{"compound": "orthorhombic ordered Hf₀.₅Zr₁.₅N", "space_group": "No. 38", "system": "(010) surface, 3.8 Å thick film", "method": "PBEsol", "average DOS within approximately ±0.2 eV of the Fermi level [states/eV per atom]": 0.825}
{"compound": "monoclinic SnPb₅SeTe₂S₃", "space_group": "No. 6", "method": "r2SCAN", "mh* (harmonic average over directions) [mₑ]": 0.164, "mixing energy relative to SnPb₅SeTe₅ and SnPb₅SeS₅ in the Pm structure [meV per atom]": 41.10}